formula & functional & remark & result \\
\hline
ScB2 on 4H-SiC(000-1) & r2SCAN with HSE06 band edges & this method failed its lab check & Schottky barrier Φ$_n$ 0.99 eV; Schottky barrier Φ$_p$ 2.15 eV \\
indium arsenide (110) with a tungsten diboride overlayer & r2SCAN with HSE06 band edges & this method failed its lab check & Schottky barrier Φ$_n$ -0.41 eV; Schottky barrier Φ$_p$ 0.66 eV \\
gallium nitride (0001) with a tantalum monoboride overlayer & r2SCAN with HSE06 band edges & this method failed its lab check & Schottky barrier Φ$_n$ 1.20 eV; Schottky barrier Φ$_p$ 1.95 eV \\
cobalt(0001) on rutile-type tin dioxide (100) & r2SCAN+rVV10 with HSE06 band edges & the interface didn't stay intact & Schottky barrier Φ$_n$ -0.28 eV \\
silicon(111) with a tungsten disilicide overlayer, with interfacial O & r2SCAN with HSE06 band edges & this method failed its lab check & Schottky barrier Φ$_n$ 0.44 eV; Schottky barrier Φ$_p$ 0.68 eV \\
film of cubic Nb$_3$Pt(111) on rhombohedral yttrium oxyfluoride (0001) & r2SCAN+rVV10 with HSE06 band edges & this method failed a lab check: a barrier's change between two metals on one substrate & Schottky barrier Φ$_n$ 2.23 eV; Schottky barrier Φ$_p$ 4.43 eV \\
indium arsenide (110) with a lead overlayer & r2SCAN with HSE06 band edges & this method failed a lab check: a barrier's change between two contacts on one III–V crystal; this method failed a lab check: a barrier's change between two nitrides or other such compounds on Si or Ge & Schottky barrier Φ$_n$ -0.20 eV; Schottky barrier Φ$_p$ 0.45 eV \\
H-terminated diamond(001) with a ZrRu overlayer & r2SCAN with HSE06 band edges & this method failed its lab check & Schottky barrier Φ$_n$ 3.59 eV; Schottky barrier Φ$_p$ 1.70 eV \\
amorphous Hf0.6Sn0.4O2 on GaN & r2SCAN with hybrid band edges & a learned potential made the glass; this method failed a lab check: barrier for electrons & electron injection barrier 0.309 eV \\
cadmium sulfide (10-10) with a Nb$_3$Rh overlayer & r2SCAN with HSE06 band edges & this method failed its lab check & Schottky barrier Φ$_n$ -0.04 eV; Schottky barrier Φ$_p$ 2.20 eV \\
β-Ga$_2$O$_3$(100) with a titanium overlayer & r2SCAN with HSE06 band edges & this method failed its lab check & Schottky barrier Φ$_n$ 0.34 eV; Schottky barrier Φ$_p$ 3.85 eV \\
amorphous Be0.8Si0.2O1.2 on GaN & r2SCAN with hybrid band edges & a learned potential made the glass; this method failed a lab check: barrier for electrons & electron injection barrier 3.382 eV \\
a-SiO$_{0.44}$N$_{1.04}$/4H-SiC heterojunction & r2SCAN with hybrid band edges & a learned potential made the glass; this method failed a lab check: barrier for electrons & electron injection barrier 2.031 eV \\
TiPt8 on Si(110) & r2SCAN with HSE06 band edges & this method failed its lab check & Schottky barrier Φ$_n$ 0.62 eV; Schottky barrier Φ$_p$ 0.50 eV \\
1T-TaSe$_2$/ML zirconium nitride chloride & r2SCAN+rVV10 with HSE06 band edges & this method failed a lab check: a barrier's change between two contacts, against spectra & Schottky barrier Φ$_n$ 0.421 eV; Schottky barrier Φ$_p$ 2.46 eV \\
SiGe(001) with a HfW$_2$ overlayer & r2SCAN with HSE06 band edges & this method failed its lab check & Schottky barrier Φ$_n$ 0.48 eV; Schottky barrier Φ$_p$ 0.56 eV \\